| formula | theory | remark | E_th (thermochemical, 0 K) [eV] |
|---|---|---|---|
| gas-phase dissociative electron attachment e⁻ + SeEtF → SeF + C2H5⁻ | PBE0-D3(BJ)//ωB97X-D3(BJ) | not checked against measurements | 3.04 |